{"compound": "Na2Sr2CS", "space_group": "P-6", "system": "Cl substituting for S (site 2 of 3), 1 in 6", "method": "RPBE+D3", "remark": "doubtful: the moment doesn't fit the electron count, so bands are partly filled on this k-mesh", "cell spin magnetic moment [μ_B]": 0.555, "largest local spin magnetic moment μ_spin [μ_B]": 0.012}
{"compound": "HfZr2TiN4", "space_group": "P4/mmm", "method": "DFT-PBE", "E_form [eV/atom]": -1.72}
{"compound": "MoSSe", "space_group": "C2/m", "system": "nanosheet, 2-layer stack", "method": "BLYP", "remark": "doubtful", "me* [m_e]": 0.79}
{"compound": "1T-NiTe2(10-10)", "space_group": "P-3m1", "system": "d_slab = 9.9 Å", "method": "DFT-PBEsol", "⟨dNN⟩ [Å]": 2.501, "geometric slab thickness excluding atomic radii [Å]": 8.625, "closest atom–atom distance [Å]": 2.497}
{"compound": "Zn2Sn3O8", "space_group": "P63mc", "system": "bismuth substitutional on zinc (6-fold site), 1 out of 4", "method": "DFT-PBEsol", "remark": "doubtful", "substitution energy E_sub [eV]": 1.39}
{"compound": "spinel ZnIn2O4", "space_group": "Fd-3m", "method": "DFT (LDA)", "remark": "doubtful", "hole effective mass (harmonic mean over directions) [m_e]": 1.676}
{"compound": "Al2PAs", "space_group": "P3m1", "system": "neutral phosphorus-on-aluminum antisite defect (site 3 of 6), vs. pure elements, 48 atoms/cell", "method": "DFT-PBEsol", "E_f [eV]": 2.43}
{"compound": "Sn2GeSSe5", "space_group": "P1", "system": "neutral Se interstitial, 36-atom cell, from the pure elements", "method": "PBE+D3(BJ)", "E_f [eV]": 0.66}
{"compound": "CdZn2Te3(11-20)", "space_group": "P3m1", "system": "d_slab = 8.9 Å", "method": "DFT-PBE", "electron affinity [eV]": 3.70}
{"compound": "YSc2N3", "space_group": "C2/m", "system": "(010) surface, 4.9 Å film", "method": "DFT-r2SCAN", "ionisation energy [eV]": 2.75}
{"compound": "InGa2Al3As6", "space_group": "P1", "system": "neutral interstitial oxygen, cell size N_atoms = 24", "method": "DFT-r2SCAN", "calculated maximum gap around the Fermi energy [eV]": 1.164, "calculated occupied-unoccupied gap [eV]": 1.164}
{"compound": "TaMo(100)", "space_group": "Cmmm", "system": "d_slab = 6.4 Å", "method": "SevenNet-0 (machine-learned potential)", "surface energy per unit area [J m⁻²]": 2.89}
{"compound": "ZrSnSSe3", "space_group": "Cm", "system": "sheet, 2 layers", "method": "DFT-r2SCAN", "remark": "doubtful", "electron affinity [eV]": 5.38}
{"compound": "SiO2", "space_group": "C2", "system": "neutral silicon vacancy (site 1 of 3), O-rich environment, 24 atoms per supercell", "method": "rSCAN", "remark": "doubtful: it includes the strain energy of another functional's geometry", "E_f [eV]": 6.06}
{"compound": "TiNiGeSi(100)", "space_group": "Pmn21", "system": "d_slab = 7.6 Å", "method": "DFT-PBE", "remark": "doubtful: it includes the strain energy of another functional's geometry", "surface energy per unit area [J m⁻²]": 1.08}
{"compound": "NbWMo2S8", "space_group": "P3m1", "system": "scandium substitutional on molybdenum (site 2 of 2), 1 out of 6", "method": "PET-MAD-S 1.6 (machine-learned potential)", "remark": "doubtful: it includes the strain energy of another functional's geometry", "substitution energy E_sub [eV]": -0.59}